formula	system	method	remark	principal ¹¹B hyperfine coupling constant of smallest magnitude [MHz]	intermediate-magnitude principal value of the ¹¹B hyperfine tensor [MHz]	¹¹B hyperfine tensor eigenvalue of largest magnitude [MHz]	core-polarization contribution to the ¹¹B isotropic hyperfine coupling constant [MHz]
h-boron nitride	(N_B–Vac_B) defect complex, at the measured lattice, charge -2, spin 1/2, about C1 symmetry, nucleus: B with 3 N at 1.43 to 1.47 Å, 2.46 Å from the atom with the most spin	HSE06	in a test radical the isotropic part was over 25% off the all-electron value	-0.66	-2.39	-2.91	0.07